Computed values

Crystal & Symmetry & System & Theory & Remark & E$_{form}$ [eV] \\
\hline
In$_{5}$Te$_{6}$ & C2/m & neutral vacant Te site ($\mathrm{Va_{Te}}$) (site 1 of 2), In-rich case, periodic cell with 33 atoms & vdW-DF2 & doubtful: it includes the strain energy of another functional's geometry & 0.61 \\
AlPt$_{4}$Mg$_{2}$Si$_{3}$ & P$\bar{4}$m2 & neutral Si-on-Mg antisite ($\mathrm{Si_{Mg}}$), 40-atom cell, chemical potentials of the pure elements & PET-OMat-S (machine-learned potential) & - & 2.16 \\
Nb$_{3}$TiC$_{3}$ & R3m & neutral vacant C site ($\mathrm{Va_{C}}$) (site 2 of 3), 28-atom cell, chemical potentials of the pure elements & DFT-PBEsol & - & 1.70 \\
PdBaTe & P$\bar{6}$m2 & neutral vacant Te site ($\mathrm{Va_{Te}}$) (site 2 of 2), 36-atom cell, chemical potentials of the pure elements & r2SCAN+SOC & doubtful: it includes the strain energy of another functional's geometry & 4.32 \\
Ga$_{6}$PAs$_{5}$ & C2 & neutral vacant Ga site ($\mathrm{Va_{Ga}}$) (site 2 of 3), 36-atom cell, chemical potentials of the pure elements & DFT-PBEsol & - & 3.21 \\
In$_{5}$Te$_{2}$SeS$_{2}$ & C2/m & neutral interstitial S ($\mathrm{S_{i}}$), 30-atom cell, chemical potentials of the pure elements & DFT-r2SCAN & - & 0.46 \\
Co$_{4}$WNb & P$\bar{3}$m1 & neutral O interstitial defect ($\mathrm{O_{i}}$), 36-atom cell, chemical potentials of the pure elements & MS1 & doubtful: it includes the strain energy of another functional's geometry & -1.16 \\
In3Ga2PAs4 & Cm & neutral Ga-on-In antisite (next to 2 As and 2 P), 30-atom cell, from the pure elements & PET-OMat-S (machine-learned potential) & - & -0.14 \\
MnPdSrGe$_{2}$ & I$\bar{4}$m2 & neutral Pd-on-Ge antisite ($\mathrm{Pd_{Ge}}$), 25-atom cell, chemical potentials of the pure elements & vdW-DF-C09 & doubtful: it includes the strain energy of another functional's geometry & 0.84 \\
Al$_{4}$GaIn$_{3}$N$_{8}$ & P3m1 & neutral Li interstitial defect ($\mathrm{Li_{i}}$), 48-atom cell, chemical potentials of the pure elements & SevenNet-l3i5+D3(BJ) (machine-learned potential) & - & 1.08 \\
Si$_{6}$CGe$_{5}$ & C222 & neutral O interstitial defect ($\mathrm{O_{i}}$), 24-atom cell, chemical potentials of the pure elements & DFT-r2SCAN & - & -2.12 \\
Ca2Pd3Ag & R-3m & neutral Ag-on-Pd antisite, 24-atom cell, from the pure elements & DFT-HSE06 & doubtful: it includes the strain energy of another functional's geometry & 0.77 \\
RbCs$_{3}$Br$_{4}$ & I4/mmm & neutral O interstitial defect ($\mathrm{O_{i}}$), 32-atom cell, chemical potentials of the pure elements & DFT-r2SCAN & - & 1.20 \\
SnZr$_{4}$C$_{2}$Sb & P$\bar{6}$m2 & neutral vacant Zr site ($\mathrm{Va_{Zr}}$) (site 1 of 2), 32-atom cell, chemical potentials of the pure elements & DFT-PBEsol & doubtful & 4.33 \\
ZrLi$_{2}$Rb$_{2}$Te$_{4}$ & C2 & neutral Zr-on-Li antisite ($\mathrm{Zr_{Li}}$) (site 2 of 2), 36-atom cell, chemical potentials of the pure elements & DFT-PBEsol & - & 1.45 \\
cubic Laves phase Co$_{2}$Sc & - & neutral vacant Sc site ($\mathrm{Va_{Sc}}$), Sc-rich case, periodic cell with 24 atoms & DFT-HSE06 & doubtful: it includes the strain energy of another functional's geometry & 0.25 \\